First-principles data

| formula | symmetry | functional | remark | result |
|---|---|---|---|---|
| Ni3 Pd1 Pt4 Sn4 | Cm | SOGGA | - | density of states within about 0.4 eV of the Fermi level 0.490 states/eV per atom |
| Al5 As3 P1 Sb1 | Imm2 | DFT (PBEsol) | doubtful | mean electron mass 0.35 m_e |
| C1 Hf2 N4 | P-3m1 | PET-OMat-S+D3(BJ) (machine-learned potential) | - | volume 12.2 Å³/atom |
| F1 O4 Rb3 Se1 | I4/mcm | SevenNet-0 (machine-learned potential) | - | lowest optical phonon at the zone centre (negative if imaginary) 40.76 cm⁻¹ |
| Mg1 Pb5 Se3 Te3 | P3m1 | HSE06 hybrid DFT | - | computed smallest direct gap 1.090 eV |
| ZnMn2TiO6 | R3 | r2SCAN+rVV10 | - | volume 10.1 Å³/atom |
| Cr1 Ta1 W5 | Fmm2 | GAM | - | volume 15.6 Å³/atom |
| Hg2 Mg1 Pd5 | I4/mmm | DFT (PBEsol) | - | energy of formation -0.36 eV/atom |